DFT (r2SCAN) predicts that the (0001) surface of V2Mo4N7 [P63/mcm] has a γ_surf of 2.6 J m-2.